Simulation summary

Within MACE-MPA-0 (machine-learned potential), Ti<sub>2</sub>FeSi<sub>2</sub> (space group P4/mbm, No. 127) is found to have a ΔH<sub>f</sub> of -0.70 eV/atom.